DFT results

| Compound | Symmetry | Method | Remark | Computed bandgap energy [eV] | expt. |
|---|---|---|---|---|---|
| Tb2O3 | P-3m1 | HSE06 | doubtful | 4.40 | Tb2O3 (Ia-3): band gap = 3.8 eV |
| BaSrIn4O8 | P-31m | HSE06 | - | 2.70 | - |
| Ti6CrNi5 | Cmmm | HSE06 | - | 0.00 | - |
| W3Se2Te4 | P-6m2 | N12-SX | - | 0.68 | - |